We ran PBEsol on a 2D Ga2S3 monolayer of the α-In2Se3 structure type (at -1% biaxial strain, in a form with sixfold metals and the middle anion off-centre, on the polar form's lattice) (remark: not checked against measurements) and found that its energy relative to the polar phase is 117.88 meV per 5-atom cell.
We ran rev-vdW-DF2 on the band of the N-H stretch of hydrogen-bonded NH2 bonded to Si (the lower in wavenumber of 2 such; one mode per cell) at the reacting site before the step N-H* + N-Hf(NH2)3* → (N)2Hf(NH2)2* + NH3 (earlier: HfCl4 binds at N-H and loses Cl as HCl, then NH3 replaces the grafted group's Cl with NH2, releasing HCl (three times)) on β-Si3N4(0001) with 6.0 NH2 and 6.0 NH per nm² (1.5 nm² cell) (remark: such values missed their lab check in r2SCAN+rVV10) and found that its harmonic wavenumber is 3114 cm-1.
We ran r2SCAN on a Ga atom (bonded to 4 O at 1.80 to 1.86 Å) in amorphous gallium zinc oxide with an atomic Ga:Zn ratio of 1:2 (quenched structure 7, no defects) (remark: such values missed their lab check; a learned potential made the glass) and found that its gallium-71 quadrupolar coupling C_Q is 14.0 MHz and its quadrupolar asymmetry is 0.12.
We ran r2SCAN on a hydroxyl's H at interstitial H (charge -1; with two electrons trapped on metals) in amorphous InGaZnO4 (cooled at 270 K/ps) (remark: such values missed their lab check, which had only other elements; a learned potential made the glass; some sites may ionize in a larger cell; some sites aren't minima in HSE06; most sites include a lasting rearrangement of the glass; most sites are probably less stable than at charge +1) and found that its ²H nuclear quadrupole coupling constant C_Q for H on O coordinated to 2 In and 1 Zn (mean absolute value, 6 sites) is 0.225 MHz and its ²H nuclear quadrupole coupling constant C_Q for H on O coordinated to 1 In and 2 Zn (mean absolute value, 5 sites) is 0.263 MHz.
We ran r2SCAN on amorphous indium silicon oxide (In:Si = 14:1 in atomic ratio) with interstitial hydrogen (EF at CBM, ½H2 as reference state, 152-atom structure no. 5) (remark: a learned potential made the glass; not checked against measurements) and found that its formation energy E^f[X^q] of the lowest-energy site, q = +1 is -1.79 eV and its formation energy at the most stable site in charge state -1 (hydride only at charge -1) is 1.41 eV.
When the reaction Ru(Me-amd)2(CO)2* → Ru(Me-amd)(CO)2* + Me-amd* on Ru(0001) precovered with 5.0 H per nm² (1.59 nm² cell, Me-amd: N,N'-dimethylacetamidinate) is calculated with harmonic transition-state theory on RPBE//rev-vdW-DF2 (remark: the search may have missed a lower arrangement of the layer; may be too fast, as any rise to the separated fragments isn't counted), the log10 of the forward rate coefficient in s⁻¹ at 200 °C is 10.5, the log10 of the forward rate coefficient in s⁻¹ at 300 °C is 11.1, the log10 of the forward rate coefficient in s⁻¹ at 400 °C is 11.5 and the log10 of the reactive sticking coefficient at 300 °C, neglecting site blocking by the layer is -9.5.
We ran r2SCAN on an O atom (bonded to 1 In and 3 Zn; 2.39 Å from the defect) at an O vacancy holding one H (charge -1; as H on metal; the missing O was bonded to 2 In and 2 Zn; nearest metals In at 1.9 Å, Zn at 2.1 Å, Zn at 2.1 Å, In at 2.2 Å and Zn at 3.5 Å) in amorphous indium zinc oxide with an atomic In:Zn ratio of 1:2 (remark: such values missed their lab check; a learned potential made the glass; it may ionize in a larger cell; metals trap two of the electrons, and in HSE06 such forms are almost never as stable as charge +1) and found that its ¹⁷O NMR quadrupolar coupling parameter C_Q is -2.26 MHz and its quadrupolar asymmetry is 0.68.
We ran HSE06-D3(BJ)//r²SCAN+rVV10 on the reaction In(CH3CN)* + 3 F* → In vacancy + InF3(CH3CN)(g) at a top In atom (originally bonded to 6 F) on (01-12) facet of InF3 (lateral cell area of 1.17 nm²) (remark: not checked against measurements) and found that its energy required for desorption of the etch product is 4.56 eV.
When O-site N complexed with Ge-site P in α-quartz GeO2 (No. 152) (charge 0, C1 symmetry, local vibrational mode: the 2nd highest of 7) is calculated with HSE06 at r²SCAN's lattice (remark: its lab check passed, but had no case like this; may lie within the host's longitudinal optical band), the harmonic wavenumber is 1041 cm-1.
When an O atom (neighbours In at 2.06 Å (which has 3 O), In at 2.15 Å (6 O), In at 2.18 Å (5 O), In at 2.23 Å (5 O); 4.28 Å from the defect) at an O vacancy holding one H (charge 0; as H on metal; the missing O was bonded to 2 In and 1 Zn; nearest metals Zn at 1.8 Å, In at 1.8 Å, In at 3.3 Å, Ga at 3.5 Å and In at 3.5 Å) in amorphous InGaZnO_x (In/Ga/Zn molar ratio 4/2/3) is calculated with LAK on r²SCAN geometries (remark: a learned potential made the glass; it may ionize in a larger cell; this form is never the stable one in HSE06), the s-projected atomic spin population (PAW sphere) is 0.009 electrons and the p-orbital spin population in the atom's PAW sphere is 0.063 electrons.
When an Al vacancy with added H near the interface of amorphous Al2O3 on amorphous InGaZnO4 (1.8 Å into the amorphous Al2O3 from interface 1) is calculated with HISS (remark: one site in one model; the passivant doesn't stay bonded at the defect; its depth differs with its charge; not checked against measurements), the binding energy Eb referenced to an isolated H atom, positive for a bound state, with the defect charge unchanged at 0 is 5.82 eV, the energy released on binding a free H atom, with the Fermi level at the valence-band maximum of amorphous InGaZnO4 is 5.82 eV and the hydrogen binding energy (positive when bound, relative to the free atom) for a midgap Fermi level in amorphous InGaZnO4 is 5.30 eV.
We ran r2SCAN on a Zn atom (bonded to 4 O and 1 H; to 4 O without the defect; 1.83 Å from the defect) at interstitial H (charge -1; as H on metal; nearest metals Zn at 1.6 Å, Zn at 1.8 Å, Ga at 2.5 Å, Zn at 3.1 Å and Zn at 3.3 Å) in amorphous InGaZnO_x (In/Ga/Zn molar ratio 1/3/6) (remark: such values missed their lab check; a learned potential made the glass; usually not the lowest form at this charge; the sign means little, as η is near 1) and found that its zinc-67 quadrupolar coupling C_Q is -11.3 MHz and its quadrupolar asymmetry is 0.96.
We ran r2SCAN on an In atom (bonded to 6 O at 2.12 to 2.41 Å) in amorphous In2O3 (a-In2O3) (quenched structure 6, no defects) (remark: such values missed their lab check, which had only other elements; a learned potential made the glass) and found that its C_Q (e²qQ/h) of ¹¹⁵In is 136 MHz and its quadrupolar asymmetry is 0.85.
We ran rev-vdW-DF2 on the Sc-terminated ScSi(010) slab with one Ga atom substituted for Sc in its uppermost atomic plane (axes c < a < b) (remark: run without spin, though it may be magnetic) and found that its height of Ga relative to the top atomic plane of the clean surface is 0.33 Å, its Ga offset from the lattice site is 0.33 Å, its shortest d(Ga–Si) is 2.83 Å, its shortest d(Ga–Sc) is 3.44 Å, its partial charge on Ga from Bader analysis is 0.14 e and its maximum displacement of the host atoms is 0.05 Å.
When the reaction Si-H + H2S → Si-SH + H2 of one molecule with one Si-H bond in hydrogenated amorphous Si network (H12Si108) in which 10% of the atoms are H (selected Si–H bond, r = 1.5 Å, low TS energy, Si (attacked) bound to 1 H and 3 Si, H (leaving) bound to 1 Si) is calculated with PBE0-D3(BJ) on r²SCAN+rVV10 geometries (remark: barely checked against measurements; a learned potential made the glass; other bonds change too; probably about 0.2 eV too low, to judge by coupled cluster on molecules; the highest of 3 saddles; includes the molecule's move from another atom, where it may react more easily; a higher saddle may lie on the way; the gap nearly closes, so one determinant may be unreliable), the ΔE‡ relative to the molecule's lowest minimum beside the bond is 1.22 eV.
When decomposition of adsorbed SiH3SiH2SiH2 to adsorbed SiH2SiH2 and adsorbed SiH3 on Co/Si-terminated CoSi2(110) is calculated with optB88-vdW//rev-vdW-DF2 (remark: not checked against measurements; a bond is so stretched that an adsorbate may be little more than its pieces), the surface reaction energy ΔE, each adsorbate in its own cell is -0.94 eV.
When ZnTe (F-43m) with Br on 1.56% of the Te sites (2.8×10²⁰ cm⁻³) (periodic array of neutral dopants, at the undoped r2SCAN+rVV10 lattice, no spin-orbit coupling) is calculated with TASK on r²SCAN geometries (remark: not checked against measurements), the conduction band edge shift ΔEc on doping (lowest split level) is -0.167 eV, the spectral weight of the lowest level formed by splitting of the conduction band edge Ec is 66 %, the shift with doping of the next-to-lowest level of the split conduction band minimum (CBM) is 0.119 eV and the spectral weight of the second-lowest level of the split conduction band edge is 30 %.
When EtOH adsorbed on bare 4H-SiC(11-20) (not dissociated, surface concentration 0.93E14 cm-2) is calculated with RPBE-D3//r²SCAN+rVV10 (remark: the same calculation in r2SCAN+rVV10 missed its lab check; at best metastable, as a reacted form is lower in r2SCAN+rVV10), the adsorption energy (negative if bound) is -1.57 eV.
We ran harmonic transition-state theory on optB88-vdW//rev-vdW-DF2 on the reaction Mo(PhEt)2* → Mo(cyclo[C(CHCH3)CHCHCHCHCH])(PhEt)* + H* on Mo(321) precovered with 5.4 CO per nm² (1.67 nm² cell, PhEt: ethylbenzene) (remark: the same calculation in rev-vdW-DF2 missed its lab check on clean surfaces' barriers; an adsorbate's ring lies on the surface, and has nearly left its metal; the barrier may be too low, as DFT didn't follow the whole path; may be too fast, as any rise to the separated fragments isn't counted) and found that its log10 of the forward rate coefficient in s⁻¹ at 200 °C is 4.3, its log10 of the forward rate coefficient in s⁻¹ at 300 °C is 5.6 and its log10 of the forward rate coefficient in s⁻¹ at 400 °C is 6.6.
When an O atom (bonded to 2 Ga and 1 Zn; 3.16 Å from the defect) at an O vacancy (charge +2; the missing O was bonded to 1 Ga and 2 Zn; nearest metals Zn at 2.1 Å, Zn at 2.3 Å, Ga at 2.9 Å, Zn at 3.1 Å and Zn at 3.2 Å) in amorphous InGaZnO_x (In/Ga/Zn molar ratio 1/1/4) is calculated with r2SCAN (remark: not checked against measurements; a learned potential made the glass; without the cell's charged background, about 0.2 eV higher per unit of positive charge; with the core hole its sign may differ), the O 1s XPS binding energy shift (initial-state approximation) referenced to the mean of all O sites in the defect-free film is 0.64 eV and the initial-state chemical shift of the O 1s XPS binding energy from the same atom's defect-free value is 0.30 eV.
We ran HSE06 on r²SCAN geometries on an O atom (bonded to 4 Ga; to 3 Ga without the defect; 2.31 Å from the defect) at interstitial H (charge -1; as H on metal; nearest metals Ga at 1.5 Å, Ga at 1.9 Å, Ga at 2.8 Å, In at 3.0 Å and Ga at 3.1 Å) in amorphous indium gallium oxide with an atomic In:Ga ratio of 1:2 (remark: such values missed their lab check; a learned potential made the glass; usually not the lowest form at this charge) and found that its ¹⁷O NMR quadrupolar coupling parameter C_Q is 4.31 MHz.
When CO on S's site in free-standing monolayer 1T-HfS2 is calculated with dielectric-dependent range-separated hybrid r²SCAN (remark: a charge is only barely stable), the most positive stable charge state is 2 e and the minimum stable charge state is -2 e.
When Mg-site In in orthorhombic ordered Mg0.5Zn0.5O (No. 26) (ordered alloy) is calculated with r2SCAN, the shortest In–O bond length, q = +1 is 2.05 Å and the magnitude of the In displacement from its lattice site for defect charge +1 is 0.03 Å.
When Ag interstitial in a-La2O3 (charge state -1, ground-state site in each structural model, averaged over models) is calculated with r2SCAN (remark: a learned potential made the glass), the net atomic charge of Ag from Bader analysis is -0.57 e and the M_tot is 0.0 μ_B.
We ran HSE06 ΔSCF on r²SCAN geometries on a Ga atom (with a share of the trapped electrons; neighbours O at 1.85, 1.91 and 1.92 Å; nearest metal Ga at 2.42 Å; 1.53 Å from the defect) at an O vacancy (charge 0; the missing O was bonded to 3 Ga; nearest metals Ga at 1.5 Å, Ga at 1.6 Å, Ga at 2.3 Å, In at 3.5 Å and Ga at 3.7 Å) in amorphous In-Ga oxide (In:Ga = 1:5) (remark: not checked against measurements; a learned potential made the glass) and found that its XPS chemical shift ΔEb of the Ga 2p level relative to its mean in the defect-free film is -0.17 eV.
We ran rev-vdW-DF2 on the reaction CH3F* → CH3* + F* on Pt(111) (remark: not checked against measurements) and found that its surface reaction energy ΔE, each adsorbate in its own cell is 0.06 eV.
When the elementary step RuCl2(CO)3* + AlCl2* → RuCl(CO)3* + AlCl3* on Al/Ru-terminated RuAl(110) is calculated with harmonic transition-state theory on optB88-vdW//rev-vdW-DF2 (remark: the same calculation in rev-vdW-DF2 missed its lab check on barriers; the saddle has no imaginary mode on a rigid slab), the base-10 logarithm of the per-site forward rate constant in s⁻¹ at 200 °C and unit coverages is 10.0, the base-10 logarithm of the per-site forward rate constant in s⁻¹ at 300 °C and unit coverages is 10.5, the base-10 logarithm of the per-site forward rate constant in s⁻¹ at 400 °C and unit coverages is 10.8 and the log10(k_rev/s⁻¹) at 300 °C, per site at unit coverages is 4.8.
We ran HSE06 (partly with r²SCAN force constants) + T-matrix and Boltzmann transport on a C interstitial defect in zincblende InP (No. 216) (neutral charge state, spin magnetic moment 2 μB) (remark: the same calculation in r2SCAN missed its lab check; leaves out scattering by the defect's spin or reorientation; rough, as an atom is too loosely held to be harmonic) and found that its defect concentration for a 10% reduction in lattice thermal conductivity at 300 K is 1.3e+18 per cm³ and its defect concentration for a 50% reduction in lattice thermal conductivity at 300 K is 3.3e+19 per cm³.
We ran HSE06//r²SCAN+rVV10 on diamond(111), with one H on each top C atom, after replacing 18.3 H per nm² by F (lateral cell area of 0.88 nm²) (remark: r2SCAN+rVV10 missed its lab check on level shifts) and found that its valence band edge of the top half of the slab, referenced to the vacuum level is -8.87 eV.
We ran HSE06 on r²SCAN+rVV10 geometries on polar orthorhombic (Pca21) Hf0.5Zr0.5O2 with Y on 12.5% of the cation sites and F on 6.25% of the anion sites (stress-free, one quasi-random Hf14Zr14Y4O60F4 cell, uniform polarization reversal with oxygen crossing the cation planes, through Pbcm) (remark: not checked against measurements) and found that its switching barrier Eb is 169.9 meV per formula unit.
We ran r2SCAN on an O atom (bonded to 2 In and 1 Ga; 3.81 Å from the defect) at interstitial H (charge -1; as a hydroxyl; nearest metals Ga at 2.4 Å, Ga at 2.5 Å, In at 2.6 Å, In at 2.7 Å and Zn at 3.2 Å) in amorphous InGaZnO_x (In/Ga/Zn molar ratio 3/1/2) (remark: not checked against measurements; a learned potential made the glass; it may ionize in a larger cell; metals trap two of the electrons, and in HSE06 such forms are almost never as stable as charge +1; without the cell's charged background, about 0.2 eV higher per unit of positive charge; with the core hole its sign may differ) and found that its O 1s XPS binding energy shift (initial-state approximation) referenced to the mean of all O sites in the defect-free film is -0.27 eV and its initial-state chemical shift of the O 1s XPS binding energy from the same atom's defect-free value is 0.01 eV.
We ran HSE06 on interstitial O near the interface of monoclinic HfO2(001) on amorphous SiO2 (5.2 Å into the amorphous SiO2 from interface 2, bonded to 1 O + 2 Si at charge +1, bonded to 2 Si at charge -2) (remark: one site in one model; the defect moves or rebonds away from this site) and found that its total spin moment in charge state -2 is 0.00 μ_B, its closest-neighbor bond length of the O atom, to Si, charge state -2 is 1.594 Å and its intrinsic atomic orbital (IAO) partial charge of O in charge state -2 is -0.91 e.